First-principles data

According to DFT (LDA), PtRh3 [P4/mmm] (on the lattice of PtAu3) has a calculated energy gap of 0.0 eV.

At the DFT-HSE06 level, AgBrI5Na2Y [P1] shows a calculated energy gap of 4.1 eV.

At the PBEsol+DMFT level, FeRu2Ta [P4/mmm] shows a calculated energy gap of 0.0 eV.

According to HSE12s, CN2Nb4Ta2 [C2] has a calculated energy gap of 0.0 eV.

According to TASK, Al2CS [P-4m2] has a calculated energy gap of 1.2 eV.

According to DFT (LDA), HgPb5Se3Te3 [P3m1] has a calculated energy gap of 0.3 eV.

At the r²SCAN0 level, Ca2TiPtO6 [I4/m] shows a calculated energy gap of 3.6 eV.

According to DFT-HSE06, Hf8CN [Fm-3m] (on the lattice of Ti8CN) has a calculated energy gap of 0.0 eV.

According to r²SCAN0, HfS4Si [I4_1/amd] has a calculated energy gap of 3.6 eV.

At the DFT-r2SCAN level, Hf2V [P4/nmm] shows a calculated energy gap of 0.0 eV.

When GeMg2O4 (spinel, Fd-3m) is measured, the optical gap is 5.1 eV (film, spectroscopic ellipsometry). At the N12 level, GeMg2O4 [Cmc2_1] (at 5 GPa) shows a calculated energy gap of 3.9 eV.

According to DFT-HSE06, CoCu10Pt [C2/m] (at 1.5 GPa) has a calculated energy gap of 0.0 eV.

According to HISS, S8Tl2Zn5 [I-4m2] has a calculated energy gap of 2.1 eV.

According to HISS, GaMgPd2 [P4/mmm] (remark: doubtful: it relaxed to a cell whose proportions differ from the given one's by over 8%) has a calculated energy gap of 0.0 eV.

According to DFT-HSE06, Nb5Ti [P-6m2] has a calculated energy gap of 0.0 eV.

Experimentally, unstrained AlN (adamantine, P63mc) has a band gap of 6.2 eV (300 K). At the DFT-HSE06 level, 2H-AlN (+1% uniaxial strain along [0001], other dimensions held) shows a calculated energy gap of 5.6 eV.